Formula; System; Method; Remark; Result
BaSnO3 crystallized in a perovskite lattice; R-3m film in (111) orientation, strained -2% along both in-plane directions; r²SCAN+rVV10; not checked against measurements; "strain-induced energy change ΔE from the zero-stress state 61.8 meV per formula unit; mean of the two in-plane principal stresses (tension taken as positive) -7.2 GPa"
Hf(OiPr)4 adsorbed on Si(100)-(2×1), with one H on each dimer atom; coverage 0.42 × 10¹⁴ cm⁻², molecular state; r²SCAN+rVV10; -; "net Bader charge of the adsorbate -0.03 e; vacuum level shift upon adsorption -0.32 eV"
CH2CN adsorbed on Co/Si-terminated CoSi(100); -; rev-vdW-DF2; -; "minimum adsorbate–surface C–Co distance 2.15 Å; minimum adsorbate–surface N–Co distance 1.95 Å; C–H bond distance in the adsorbate 1.10 Å; d_C–C of the adsorbed species 1.41 Å; C–N bond distance in the adsorbate 1.18 Å"
F on O's site in amorphous In-Ga oxide (In:Ga = 3:1); -; DD-PBE0; "a learned potential made the glass; not checked against measurements"; standard deviation over sites of the reaction energy for filling the O vacancy from ½F2 (charge +2 when empty, +1 when filled, Fermi level at the CBM) 0.43 eV